DFT results

Task: estimate the DFT-HSE06 result for a defect pair of P substituting for N and P substituting for N in GaN (remark: shallow levels aren't counted).
Answer: highest stable charge state q_max 2 e and most negative thermodynamically stable charge state 0 e

Q: What does r2SCAN with HSE06 band edges give for C on N's site in Ca4TiN4 (P-1) (site 2i at 0.12 0.17 0.57, in the growth that favours it most)?
A: The formation energy with the Fermi level at midgap is 1.63 eV.

Q: What does DFT-r2SCAN give for orthorhombic LaZn2(110) (Imma, no. 74) (outermost layer Zn, subsurface La)?
A: The work function φ is 3.13 eV.

Q: What does DFT-HSE06 give for a F antisite on the O site in tetragonal K3(SeO4)F (I4/mcm, no. 140)?
A: The transition level ε(0/+1) measured from the VBM is 2.82 eV, the transition level ε(0/+1) measured down from the CBM is 3.39 eV, the transition level ε(-1/0) measured from the VBM is 3.11 eV and the transition level ε(-1/0) measured down from the CBM is 3.10 eV.

Task: estimate the DFT-r2SCAN result for defect chalcopyrite ZnGa2Se4(102) (outermost layer Se, subsurface ZnGa2Se3, from the bulk band edges).
Answer: electron affinity 4.26 eV

Task: estimate the DFT-r2SCAN result for tetragonal Nb5Ni4P4(100) (I4/m, no. 87) (outermost layer P, subsurface Nb).
Answer: work function φ 4.33 eV

Q: What does DFT-HSE06 give for monoclinic Rb2LiVCl6(31-1) (C2/m, no. 12) (outermost layer 2 Cl, subsurface Rb2LiVCl2, from the bulk band edges)?
A: The electron affinity is 4.70 eV.

Q: What does DFT-HSE06 give for triclinic NbVF6(101) (P-1, no. 2) (outermost layer half a layer of F, subsurface F, from the bulk band edges)?
A: The valence band maximum below the vacuum level is 5.57 eV.